We ran DFT (PBE) on orthorhombic SiSn in Imm2 and found that its bulk modulus K is 51 GPa.
When trigonal AlInP2 in P3m1 is calculated with DFT-LDA, the bulk modulus K is 77 GPa.
We ran DFT (PBE) on tetragonal HfO6Pb2Zr in P4/mmm (at the lattice parameters of Pb2ZrTiO6) and found that its bulk modulus K is 216 GPa.
When monoclinic N2ScY in C2/m is calculated with SevenNet-l3i5 (machine-learned potential), the bulk modulus K is 174 GPa.